First-principles data

F-substituted O site in an a-HfO2 stack with TiN(001) electrodes on both sides and 5.2 more O per square nanometre, 3-fold Hf-coordinated site in a-HfO2, 5.2 Å from the electrode's outermost plane at interface 1, 8.6×10¹³ cm⁻²
functional: LAK
remark: one site in one model; not checked against measurements
formation energy with EF at the electrode Fermi level, relative to F2 and O2 molecules: -1.06 eV